DFT results

According to DFT-PBEsol, a Si substitutional on Se in ZnSe (zinc selenide) (on 1 of 16 sublattice sites) (remark: doubtful) has an energy of substitution of 4.0 eV.

At the DFT (r2SCAN) level, a Sr substitutional on Ba (site 1 of 2) in Ba3Hf2InO9 (space group P-3m1, #164) (on 1 of 6 sublattice sites) shows an energy of substitution of 0.3 eV.

At the hybrid DFT (HSE06) level, a Mg substitutional on Ag in AgCu4AuSn2 (space group Amm2, #38) (on 1 of 4 sublattice sites) (remark: doubtful: it includes the strain energy of another functional's geometry) shows an energy of substitution of -0.3 eV.

At the r2SCAN+D3(BJ) level, Ge substituting for Ni in O1-NiO2 (space group P-3m1) (1 in 9) shows an energy of substitution of -2.5 eV.

At the r2SCAN+rVV10 level, a Hg substitutional on In in Li2AgInCl6 (space group R3, #146) (on 1 of 4 sublattice sites) (remark: doubtful: it includes the strain energy of another functional's geometry) shows an energy of substitution of 3.3 eV.

According to DFT (r2SCAN), S substituting for As in Fr3Cu3As2 (space group R-3m) (1 in 8) (remark: doubtful) has an energy of substitution of -0.2 eV.

According to PET-OMAD-S (machine-learned potential), a Zn substitutional on Al in Sr3Al2Ge4 (space group C2/m, #12) (on 1 of 6 sublattice sites) has an energy of substitution of 0.2 eV.

According to DFT (r2SCAN), P substituting for As in BaRh2SnAs (space group I4mm) (1 in 5) has an energy of substitution of -0.5 eV.

According to TM, a Bi substitutional on Te (10-fold site) in La2STe2 (space group Cmc2_1, #36) (on 1 of 12 sublattice sites) (remark: doubtful: it includes the strain energy of another functional's geometry) has an energy of substitution of 2.3 eV.

According to DFT-PBEsol, Si substituting for P (site 2 of 5) in In5AlP5Sb (space group P3m1) (1 in 15) has an energy of substitution of 1.5 eV.

At the hybrid DFT (HSE06) level, an Au substitutional on Zn (site 1 of 3) in Hf6CuZn5 (space group C2/m, #12) (on 1 of 10 sublattice sites) shows an energy of substitution of -0.3 eV.

At the r2SCAN+rVV10 level, Ca substituting for Nb in Nb3Al2C (space group P4132) (1 in 12) shows an energy of substitution of 2.7 eV.